Computed values

Compound & Method & Remark & r_Ni–I (new bond in product 1) [angstrom] & Ni–I Mayer bond order in the first product (new bond) & Partial atomic charge (Hirshfeld) on Ni in product 1 [e] \\
\hline
gas-phase protonolysis CpNi(NO) + HI → NiI(NO) + CpH & ωB97X-D3(BJ) & spin-contaminated & 2.38 & 1.16 & 0.19 \\